We ran DFT-PBEsol on Ru adatom at a close-packed Pt(100) step and found that its energy at the step's foot relative to the terrace is -0.282 eV. We ran DFT-PBEsol on a single Zr adatom at an A step (with a square microfacet) of Rh(111) and found that its energy at the step's foot relative to the terrace is -1.088 eV. We ran RPBE on one adsorbed manganese atom at a step with a triangular microfacet (B type) on the (0001) surface of magnesium and found that its energy at the step's foot relative to the terrace is -0.738 eV. When a single Zn adatom at a close-packed step of fcc Co(100) is calculated with r2SCAN+rVV10, the energy at the step's foot relative to the terrace is -0.611 eV.